Relaxed structures from a DFT study of As on Si's site next to a vacancy of Si in SiC (P63mc); 4H polytype, on the Si site with 4 C at 1.88 to 1.89 Å and the Si site with 4 C at 1.89 to 1.90 Å

They can include metastable forms, forms that only their symmetry keeps from distorting, and reference structures, such as a clean host or a free molecule. Many lattices were held, and may come from another functional. Learned potentials proposed many of the starting structures, and made any amorphous part.

A supercell with the defect (1 As, 80 C and 78 Si atoms, charge -3), relaxed in r2SCAN:
159
Lattice="-6.1558 10.6622 0 7.6948 -2.6655 -10.0772 -12.3116 -5.3311 0" pbc="T T T"
Si -1.54 -2.667 -10.075
Si 1.555 2.665 -10.076
C -6.155 -5.328 -8.194
C -3.074 -5.331 -8.19
C -7.697 -2.668 -8.188
C -4.614 -2.66 -8.189
C -1.534 -2.662 -8.182
C 1.538 -2.667 -8.19
C 4.615 -2.661 -8.187
C -9.234 0 -8.192
C -6.156 0.001 -8.194
C -3.075 0.004 -8.189
C -0.001 0.002 -8.189
C 3.076 -0.001 -8.189
C -10.778 2.663 -8.188
C -7.695 2.664 -8.195
C -1.536 2.666 -8.185
C 1.544 2.664 -8.184
C -6.153 5.331 -8.19
C -3.076 5.332 -8.188
C -0.001 5.33 -8.185
C -4.614 2.667 -8.002
Si -4.613 -6.22 -7.568
Si -3.074 -3.552 -7.568
Si -0.002 -3.57 -7.564
Si -6.152 -3.548 -7.567
Si -7.682 -0.878 -7.569
Si -4.616 -0.867 -7.572
Si -1.553 -0.881 -7.563
Si 1.532 -0.892 -7.563
Si 4.617 -0.887 -7.561
Si -9.219 1.783 -7.569
Si -6.114 1.801 -7.584
Si -3.121 1.801 -7.576
Si -0.009 1.783 -7.56
Si 3.079 1.778 -7.555
Si -7.677 4.431 -7.573
Si -4.619 4.395 -7.577
Si -1.551 4.437 -7.561
Si 1.541 4.444 -7.559
Si -3.082 7.096 -7.564
Si -0.002 7.107 -7.558
C -7.696 -6.218 -5.671
C -9.232 -3.557 -5.663
C -6.155 -3.553 -5.673
C -3.079 -3.554 -5.666
C -10.775 -0.889 -5.66
C -7.699 -0.89 -5.671
C -4.617 -0.879 -5.666
C -1.538 -0.892 -5.659
C 1.535 -0.89 -5.669
C -12.315 1.778 -5.664
C -9.238 1.775 -5.672
C 0.007 1.777 -5.659
C -10.773 4.443 -5.674
C -7.689 4.439 -5.666
C -1.541 4.443 -5.657
C -6.161 7.111 -5.661
C -3.081 7.113 -5.669
C -6.184 1.762 -5.649
C -3.047 1.763 -5.643
C -4.616 4.476 -5.645
Si -4.62 -2.653 -5.064
Si -4.617 2.666 -5.098
Si -9.227 5.323 -5.064
Si -6.158 -5.331 -5.044
Si -10.768 -2.667 -5.031
Si -7.692 -2.661 -5.039
Si -1.539 -2.666 -5.038
Si -9.232 0.002 -5.037
Si -6.164 0.008 -5.039
Si -3.072 0.007 -5.036
Si -0.001 0 -5.037
Si 3.075 -0.005 -5.036
Si -10.769 2.664 -5.04
Si -7.693 2.655 -5.039
Si -1.539 2.66 -5.033
Si -6.147 5.332 -5.036
Si -3.086 5.336 -5.033
Si -0.004 5.333 -5.032
Si -4.62 7.995 -5.039
Si -1.545 7.998 -5.037
C -9.243 -5.344 -3.171
C -7.689 -2.661 -3.169
C -4.624 -2.628 -3.177
C -13.865 2.665 -3.171
C -10.764 2.668 -3.17
C -4.615 2.665 -3.168
C -12.351 5.308 -3.172
C -9.205 5.305 -3.178
C -4.623 7.992 -3.151
C -10.767 -2.667 -3.143
C -12.308 0.006 -3.144
C -9.233 0 -3.15
C -6.155 -0.001 -3.147
C -3.079 -0.003 -3.144
C -0.002 -0.001 -3.148
C -7.693 2.665 -3.147
C -1.531 2.67 -3.141
C -6.159 5.329 -3.144
C -3.072 5.332 -3.143
C -7.703 7.992 -3.143
Si -10.762 -4.449 -2.501
Si -7.725 -4.436 -2.461
Si -12.304 -1.771 -2.509
Si -9.22 -1.781 -2.5
Si -6.176 -1.771 -2.51
Si -3.073 -1.768 -2.494
Si -13.848 0.9 -2.499
Si -10.769 0.902 -2.5
Si -7.695 0.888 -2.516
Si -4.619 0.894 -2.523
Si -1.539 0.891 -2.515
Si -12.32 3.523 -2.461
Si -9.237 3.532 -2.511
Si -6.15 3.548 -2.523
Si -15.385 3.555 -2.516
Si -3.081 3.553 -2.523
As -10.778 6.215 -2.453
Si -7.683 6.217 -2.494
Si -4.613 6.216 -2.515
Si -6.157 8.883 -2.513
C -12.312 3.366 -0.701
C -14.013 6.309 -0.701
C -10.807 -4.454 -0.614
C -12.306 -1.771 -0.618
C -9.229 -1.75 -0.612
C -6.156 -1.777 -0.626
C -13.871 0.864 -0.612
C -10.745 0.88 -0.611
C -7.69 0.891 -0.622
C -4.622 0.889 -0.624
C -1.547 0.9 -0.622
C -3.085 3.542 -0.625
C -15.393 3.551 -0.63
C -9.23 3.553 -0.627
C -6.151 3.552 -0.624
C -7.661 6.208 -0.609
C -4.606 6.216 -0.621
C -10.604 6.315 -0.649
C -9.226 8.918 -0.609
C -6.16 8.882 -0.621
Si -13.845 -2.658 -0.007
Si -10.758 -2.671 -0.009
Si -7.695 -2.724 -0.019
Si -12.304 0.018 -0.008
Si -6.16 -0.012 -0.005
Si -3.078 0.013 0
Si -0.01 0.002 -0.001
Si -16.915 2.672 -0.007
Si -13.807 2.693 -0.023
Si -10.82 2.694 -0.019
Si -7.703 2.669 -0.005
Si -4.62 2.66 -0.003
Si -9.252 5.335 -0.002
Si -3.073 5.321 -0.003
Si -15.344 5.352 -0.023
Si -10.778 7.976 -0.003
Si -7.701 7.991 0.001
